Simulation summary

[r2SCAN on HSE06 geometries] monoclinic zirconium dioxide, Ga-Ga pair (GaZr–GaZr), charge -1, spin 1/2, about C1 symmetry, nucleus: Zr with 7 O at 2.03 to 2.29 Å, 2.2 Å from the atom with the most spin (remark: this charge is never the stable one): quadrupole coupling eQVzz/h of ⁹¹Zr = 30.1 MHz, net spin on the atom (in its Voronoi cell) = -0.009 electrons